Simulation summary

DFT (r2SCAN) gives the Fe<sub>Si</sub> defect in tetragonal molybdenum disilicide (MoSi<sub>2</sub>) in I4/mmm (remark: not checked against measurements) a formation energy relative to that of Fe's most stable site (extreme Mo-rich limit, where a native defect costs no energy) of 0.00 eV, a formation energy relative to that of Fe's most stable site (extreme Si-rich limit, where a native defect costs no energy) of 5.39 eV and a formation energy relative to that of Fe's most stable site (chemical potentials midway between their two extremes) of 0.96 eV.

RPBE predicts that the Fe<sub>Co</sub> defect in cubic cobalt monosilicide (CoSi) in P2<sub>1</sub>3 (remark: not checked against measurements; it's magnetic in only some functionals) has a formation energy relative to that of Fe's most stable site (extreme Co-rich limit, where a native defect costs no energy) of 0.64 eV, a formation energy relative to that of Fe's most stable site (extreme Si-rich limit, where a native defect costs no energy) of 0.00 eV and a formation energy relative to that of Fe's most stable site (chemical potentials midway between their two extremes) of 0.00 eV.

DFT (r2SCAN) gives the Fe<sub>Si</sub> defect in cubic cobalt disilicide (CoSi<sub>2</sub>) in Fm-3m (remark: not checked against measurements) a formation energy relative to that of Fe's most stable site (extreme Co-rich limit, where a native defect costs no energy) of 1.02 eV, a formation energy relative to that of Fe's most stable site (extreme Si-rich limit, where a native defect costs no energy) of 1.70 eV and a formation energy relative to that of Fe's most stable site (chemical potentials midway between their two extremes) of 1.26 eV.

RPBE gives the Fe<sub>Si</sub> defect in orthorhombic nickel monosilicide (NiSi) in Pnma (remark: not checked against measurements) a formation energy relative to that of Fe's most stable site (extreme Ni-rich limit, where a native defect costs no energy) of 0.32 eV, a formation energy relative to that of Fe's most stable site (extreme Si-rich limit, where a native defect costs no energy) of 4.06 eV and a formation energy relative to that of Fe's most stable site (chemical potentials midway between their two extremes) of 2.19 eV.